- monoclinic Zn₂Ni₃O₈ (C2/m, No. 12), (201) face, top layer a half-occupied layer of Ni, then 2 O: r2SCAN+U depth of empty surface states below the conduction band minimum 0.49 eV, directionally averaged tensile surface stress 0.1 N/m